{"compound": "non-crystalline Ga-Zn oxide of metal composition Ga:Zn = 2:1", "system": "Ga atom (neighbours O at 1.86, 1.87, 1.90 and 1.91 Å; nearest metal Ga at 2.87 Å; 2.28 Å from the defect) at an O vacancy (charge +2; the missing O was bonded to 2 Ga and 1 Zn; nearest metals Ga at 2.0 Å, Ga at 2.3 Å, Zn at 2.5 Å, Ga at 3.1 Å and Ga at 3.4 Å)", "method": "DFT-r2SCAN", "remark": "such values missed their lab check; a learned potential made the glass; includes a lasting rearrangement of the glass", "quadrupole coupling C_Q of ⁷¹Ga [MHz]": -18.9, "field-gradient asymmetry η": 0.61}
{"compound": "gaseous Ga2(C5H9O2)2(C4H9)4 in the saturated vapor over solid Ga2(C5H9O2)2(C4H9)4 (C5H9O2 has SMILES [O-]CC1CCCO1, C4H9 has SMILES [CH2-]C(C)C)", "system": "molecular crystal, space group P-1, 1 formula unit per primitive cell, hypothetical packing copied from the Al analogue", "method": "r²SCAN-D4//rev-vdW-DF2", "remark": "the same calculation in rev-vdW-DF2 missed its lab check on differences between like compounds; melting and decomposition are ignored; this method overstates metal-organics' vapor pressures, on average over tenfold", "mole fraction (at the temperature where the vapor pressure is 1 Torr)": 1}
{"compound": "a shorted capacitor of wurtzite Al0.67Sc0.33N (0001) between Pt(111) electrodes", "system": "8 cation planes thick, ordered alloy with zigzag chains of the rarer cation, fcc Pt strained to fit the film, single domain, with 1/3 O added for each outermost cation at its top interface, at the bottom electrode", "method": "r²SCAN+rVV10", "remark": "this method missed its lab check; an interface reacted; includes any change in the interface's bonding", "change in the electron barrier on polarization switching (pointing away from the electrode minus toward it) [eV]": -0.57, "effective screening length [Å]": -0.024}
{"compound": "lone Zn adatom at a square-microfaceted A step on Hf(0001)", "method": "transition-state theory on PBEsol", "remark": "the same calculation in r2SCAN+rVV10 missed its lab check on barriers; only a scale, as the barrier is under 3 kT", "rate per path of hopping on the terrace (400 °C) [s⁻¹]": 1.7e+11}
{"compound": "non-crystalline In-Zn oxide of metal composition In:Zn = 2:1", "system": "O atom (bonded to 2 In and 1 Zn at 1.86 to 2.10 Å), defect-free, quenched sample 6", "method": "LAK on r²SCAN geometries", "remark": "such values missed their lab check; a learned potential made the glass", "quadrupole coupling C_Q of ¹⁷O [MHz]": 4.09}
{"compound": "Ge(100)-(2×1), with one H on each dimer atom", "system": "etch step I(g) → I (on its neighbour Ge), with the surface's Ge-Ge (the named bond) parted, and Ge-H formed (the first reaction of I• near the Ge-Ge dimer bond of (*Ge)2(*GeH)GeI), 1.28 nm² cell", "method": "r²SCAN+rVV10", "zero-point correction to the activation barrier (from the adsorbed state) [eV]": -0.01}
{"compound": "gas-phase protolysis Ir(EtCp)(CO)2 + N2H4 → Ir(NH2NH)(CO)2 + EtCpH", "system": "EtCpH: 1-ethylcyclopentadiene", "method": "PBE0-D3(BJ)//ωB97X-D3(BJ)", "remark": "the same calculation in ωB97M-V missed its lab check on activation energies", "activation enthalpy at 298 K (from separated reactants, singlet path) [kJ/mol]": 94.7}
{"compound": "Sn diffusion along the Rh(111)/Si-terminated 3C-SiC(111) coincidence interface", "system": "matched at 4:3 surface cells, rotated by 30°, SiC strained by 0.7% and 0.7%", "method": "RPBE", "remark": "the same calculation in r2SCAN missed its lab check; an idealized interface", "energy of the substitutional Sn above the most stable state of Sn there [eV]": 0.00, "energy of the pair of substitutional Sn and a vacancy on Rh sites above the most stable state of Sn there [eV]": 1.12}
{"compound": "amorphous SiO2 with 4.1 OH per nm²", "system": "reaction O-H* + O-Zr(NEt2)3* → (O)2Zr(NEt2)2* + HNEt2 (later ligand exchange; following O-H* + Zr(NEt2)4 → O-Zr(NEt2)3* + HNEt2; the grafted Zr is bonded to one O of the surface), 1.45 nm² cell", "method": "r²SCAN+rVV10", "remark": "not checked against measurements; one patch of a glass that a learned potential made", "reaction energy (to the separated products, at the best site found) [eV]": -0.16}
{"compound": "the gas-phase dissociative electron attachment e⁻ + NbF5(NHMe2) → NbF4(NHMe2)⁻ + F", "method": "B2GP-PLYP-D3(BJ)//ωB97X-D3(BJ)", "remark": "not checked against measurements; a ground state's spin is unsure", "thermochemical threshold energy at 0 K [eV]": 4.94}
{"compound": "Hf(NMe2)4 adsorbed on bare diamond(100), with symmetric dimers (2×1)", "system": "coverage 0.99 per nm², intact", "method": "RPBE-D3//r²SCAN+rVV10", "remark": "the same calculation in r2SCAN+rVV10 missed its lab check; partly dissociated, with a bond stretched by over 18%; at best metastable, as a reacted form is lower in r2SCAN+rVV10", "adsorption energy (negative if bound) [eV]": -2.59}
{"compound": "Ti_2/β-Si3N4(0001) (bare surface)", "system": "lowest form found, including any reaction with the surface", "method": "HSE06+D3(BJ)//r²SCAN+rVV10", "remark": "the same calculation in r2SCAN+rVV10 missed its lab check; it reacts with the surface, and a lower structure may well be missing; the surface is metastable, as it has a lower form", "binding energy per atom against isolated adatoms (positive if bound) [eV]": -0.29}